At the DFT (r2SCAN) level, LaMgZr<sub>2</sub> (P4mm) shows an electronic DOS at the Fermi energy of 1.11 per eV per atom.

At the DFT (r2SCAN) level, NaYPd<sub>6</sub>O<sub>8</sub> (Pm-3) shows an E<sub>form</sub> of -1.3 eV per atom.